Calculated properties

Crystal, Case, Theory, Shortest C–Ru bond length between adsorbate and surface [Å], "r_max(C–C), adsorbate-internal bonds [Å]", Longest Ru-C bond length in the adsorbate [Å]
Ru(PhEt)(chd) adsorbed on Ru(0001) precovered with 7.5 CO per nm², "1.59 nm² cell, PhEt: ethylbenzene, chd: 1,3-cyclohexadiene", rev-vdW-DF2, 2.23, 1.54, 2.33